crystal; space group; system; experiment; functional; remark; result
intermetallic TaGa2Al; I4/mmm; (110) facet; -; r2SCAN; -; work function 4.04 eV
LuOF; R-3m; -; -; r2SCAN; -; volume 12.4 Å³ per atom
Cd3Zn4Al4Se12; P1; -; -; r2SCAN; -; net moment 0.00 μB per atom
K6Li3Al3Sb2As4; Ibam; -; -; HSE06; -; "calculated least direct gap 2.05 eV; calculated band gap with spin-orbit coupling 1.94 eV"
Sr2TaN3; C2/c; neutral N vacancy, N-rich; -; r2SCAN+rVV10; -; defect formation energy 3.85 eV
magnesium zinc technetium telluride Mg12Zn3TcTe16; I-43m; -; -; r2SCAN; -; "density 4.16 g/cm³; energy above competing phases 76 meV/atom; cohesive energy 2.95 eV/atom"
LiAl5Sb4Te2; C2; (130) facet; -; r2SCAN+rVV10; may be polar; surface energy 0.67 J/m²
Cd2Zn2PSe2I; Pc; Li on Zn's site; -; derived from HSE06, and from the study of a defect (r2SCAN+rVV10, against HSE06's band edges, with one trapped carrier's self-interaction removed); -; distance of the dopant's acceptor level from the nearer band edge 0.78 eV
WSi2O6; Pbcn; -; -; r2SCAN+U; -; "largest atomic moment 0.87 μB; magnetisation 0.00 T; lead of parallel spins over the best other order -42 meV per magnetic atom"
intermetallic Ti5Ag4; P4/nmm; (001) facet; -; the study of adsorption in HSE06 (starting from r2SCAN's structures); on one of two sides that nearly tie; adsorption energy of Cl by HSE06 -1.10 eV
cadmium indium selenide Cd13In2Se16; I-42m; -; -; r2SCAN+rVV10; -; energy of formation -0.70 eV per atom
intermetallic Ta3Co2Ga2; I4/mmm; -; -; r2SCAN; the magnetic order is undecided; "largest atomic moment 1.61 μB; magnetisation 0.00 T; size of the spin polarisation at Fermi level 0.00 %; lead of parallel spins over the best other order -1 meV per magnetic atom"
Zn19Sn(CN2)20; P1; -; -; r2SCAN; -; "shear modulus 22 GPa; Young's modulus 59 GPa"
CoPO2Cl3; P21/c; -; -; r2SCAN+U+rVV10; -; energy of formation -1.38 eV per atom
Bi2TeO6; Aea2; -; -; HSE06; -; volume 13.5 Å³ per atom
GdHf3Ti8O23Cl; P1; -; -; HSE06; -; calculated band gap 4.32 eV
BaGeN2; Cmce; -; -; PBEsol; -; "shear modulus 26 GPa; Young's modulus 71 GPa"
intermetallic Hf5Ru6Ga2; I4/mmm; single copper impurity atom; -; r2SCAN; -; "heat of solution of Cu 0.70 eV; heat of solution of Cu at saturation 0.72 eV; change of volume by one atom of Cu -2.1 Å³; excess of the heat at saturation over that from the element 0.02 eV"
Sr3Al3TaSi2O14; P321; -; -; HSE06, of the electrons alone, at long wavelengths; -; "birefringence 0.024; refractive index 1.716"
intermetallic PtBe; P4/mmm; (001) facet; -; r2SCAN; -; surface energy 1.68 J/m²
Ba2TiO4; I4/mmm; -; Ba2TiO4 (P21/c): density 5.3 g/cm³ (pycnometric); r2SCAN+rVV10; -; "density 6.06 g/cm³; energy above competing phases -10 meV/atom; cohesive energy 6.31 eV/atom"
HgSb2O6; P-31m; -; -; r2SCAN+rVV10; -; "density 7.61 g/cm³; energy above competing phases 1 meV/atom; cohesive energy 3.95 eV/atom"
barium hafnium nitride BaHfN2; P4/nmm; (001) facet; -; HSE06, as a correction to r2SCAN+rVV10; -; "ionisation energy by HSE06 2.44 eV; electron affinity by HSE06 at the most stable face 0.19 eV"
La5Si3O13; P63/m; -; -; r2SCAN; -; bulk modulus 126 GPa